Calculations on Ca2RhPd3Ge4 (P-4m2) with r²SCAN yield a reflectance at 450 nm of 50 %, a reflectance at 550 nm of 64 %, a reflectance at 633 nm of 65 % and a reflectance at 650 nm of 64 %.